DFT results

r2SCAN+rVV10 gives low-temperature GeS₂ (Fdd2, no. 43) a density of 2.99 g/cm³, an energy above competing phases of 6 meV/atom and a cohesive energy of 3.80 eV/atom. In experiments on it, the density is 2.94 g/cm³ (orthorhombic, single crystal). In experiments on GeS2 (phase not stated), the cohesive energy is 3.63 eV per atom (heats of formation).
r2SCAN+rVV10 predicts that In₂AlP₃ (I-4m2, no. 119) has a density of 4.09 g/cm³, an energy above competing phases of 14 meV/atom and a cohesive energy of 3.74 eV/atom.
r2SCAN+rVV10 predicts that sulvanite-type Cu₃NbTe₄ has a density of 6.20 g/cm³, a cohesive energy of 3.73 eV/atom and a states at Fermi level of 0.086 per eV per atom.
r2SCAN+rVV10 predicts that HgIn₂Se₃ (Pmma, no. 51) has a density of 5.93 g/cm³, an energy above competing phases of 147 meV/atom and a cohesive energy of 2.76 eV/atom.
r2SCAN predicts that Lu₈Y₇GaO₁₆(O₂)₈ (Cm, no. 8) has a density of 7.33 g/cm³, an energy above competing phases of 51 meV/atom and a cohesive energy of 6.36 eV/atom.
r2SCAN+rVV10 predicts that SrSm2S2F4 (I4/mmm) has a density of 5.88 g/cm³ and an energy above competing phases of 22 meV/atom.
LDA gives B2 OsSi a density of 14.57 g/cm³, an energy above competing phases of 13 meV/atom and a states at Fermi level of 0.14 per eV per atom. In the lab, it shows a density of 13.98 g/cm³ (CsCl type).
r2SCAN+U gives Li3FeO3 (Pnma) a density of 2.98 g/cm³ and an energy above competing phases of 34 meV/atom.
r2SCAN predicts that Hf₄GaC₂ (Cmcm, no. 63) has a density of 12.21 g/cm³, an energy above competing phases of 35 meV/atom, a cohesive energy of 7.10 eV/atom and a states at Fermi level of 0.41 per eV per atom.
r2SCAN predicts that Sr₅Ca₃Si₄ (Pm, no. 6) has a density of 2.99 g/cm³, an energy above competing phases of 4 meV/atom and a cohesive energy of 3.35 eV/atom.
r2SCAN gives Cu3Al20S32 (P-43m) (no spin) a density of 2.97 g/cm³, a cohesive energy of 4.41 eV/atom and a states at Fermi level of 0.322 per eV per atom.
r2SCAN gives YAgAl₂ (R-3m, no. 166) a density of 5.34 g/cm³, an energy above competing phases of 18 meV/atom, a cohesive energy of 4.00 eV/atom and a states at Fermi level of 0.51 per eV per atom.
PBEsol gives Sc₂TiCo₅B₂ (P4/mbm, no. 127) a density of 6.79 g/cm³, an energy above competing phases of -32 meV/atom and a states at Fermi level of 0.29 per eV per atom.
r2SCAN+rVV10 gives AuIn₁₆Ge₁₆Te₄₇ (Cm, no. 8) a density of 6.02 g/cm³, an energy above competing phases of 17 meV/atom, a cohesive energy of 3.11 eV/atom and a states at Fermi level of 0.00 per eV per atom.
r2SCAN gives CrTa₁₁N₁₂ (R32, no. 155) (spin-unpolarized) a density of 14.47 g/cm³, a cohesive energy of 7.43 eV/atom and a states at Fermi level of 0.126 per eV per atom.
r2SCAN predicts that Sr₃Al₂O₆ (R3, no. 146) has a density of 4.05 g/cm³, an energy above competing phases of 23 meV/atom and a cohesive energy of 5.88 eV/atom.
r2SCAN+rVV10 predicts that Ba2InI (Cmcm) has a density of 5.08 g/cm³, an energy above competing phases of 44 meV/atom, a cohesive energy of 3.20 eV/atom and a states at Fermi level of 0.64 per eV per atom.
r2SCAN predicts that Nb₂Ga₃Al₃ (P-4m2, no. 115) has a density of 6.35 g/cm³, an energy above competing phases of 37 meV/atom, a cohesive energy of 4.42 eV/atom and a states at Fermi level of 0.15 per eV per atom.
r2SCAN gives BaCdGeTe₄ (Ama2, no. 40) a density of 5.25 g/cm³, an energy above competing phases of 7 meV/atom and a cohesive energy of 3.11 eV/atom.
r2SCAN predicts that Ho2NiAs2 (P63/mmc) has a density of 8.86 g/cm³, an energy above competing phases of 31 meV/atom and a states at Fermi level of 0.22 per eV per atom.
r2SCAN+D4 gives Ac₃N₂ (Fddd, no. 70) a density of 9.34 g/cm³, an energy above competing phases of 56 meV/atom and a states at Fermi level of 0.50 per eV per atom.
r2SCAN predicts that Mo₄Cr₃ (I4/mmm, no. 139) has a density of 8.88 g/cm³, an energy above competing phases of 144 meV/atom, a cohesive energy of 4.57 eV/atom and a states at Fermi level of 0.28 per eV per atom.
r2SCAN+rVV10 gives Cd₅SeS₄ (Cmc2₁, no. 36) a density of 4.98 g/cm³, an energy above competing phases of 2 meV/atom and a cohesive energy of 2.94 eV/atom.
r2SCAN predicts that LaSi3N5 (P212121) has a density of 4.56 g/cm³, an energy above competing phases of -12 meV/atom and a cohesive energy of 6.13 eV/atom.
r2SCAN+D4 predicts that TbBr (R-3m) has a density of 6.43 g/cm³ and an energy above competing phases of 12 meV/atom.
r2SCAN+rVV10 gives SrAu₂SiSe₄ (C222₁, no. 20) a density of 6.80 g/cm³ and a cohesive energy of 3.94 eV/atom.
revTPSS gives Ni₄GeSi₃ (P2₁/m, no. 11) a density of 6.76 g/cm³ and a states at Fermi level of 0.25 per eV per atom.
r2SCAN+rVV10 gives BaAg₇Cl₁₂ (Im-3, no. 204) a density of 4.73 g/cm³, an energy above competing phases of 16 meV/atom, a cohesive energy of 3.00 eV/atom and a states at Fermi level of 0.71 per eV per atom.
r2SCAN gives Ti₈H (P-3m1, no. 164) a density of 4.55 g/cm³, an energy above competing phases of 48 meV/atom, a cohesive energy of 4.47 eV/atom and a states at Fermi level of 1.05 per eV per atom.
r2SCAN+rVV10 gives Sr3CdIn6Sn4 (Immm) a density of 6.40 g/cm³, a cohesive energy of 3.02 eV/atom and a states at Fermi level of 0.401 per eV per atom.
r2SCAN predicts that Zr₂GaN (P6₃/mmc, no. 194) has a density of 6.86 g/cm³, an energy above competing phases of 69 meV/atom, a cohesive energy of 6.02 eV/atom and a states at Fermi level of 0.31 per eV per atom.
r2SCAN predicts that SrCd₂P₂ (P-3m1, no. 164) has a density of 5.18 g/cm³, an energy above competing phases of -92 meV/atom and a cohesive energy of 2.89 eV/atom.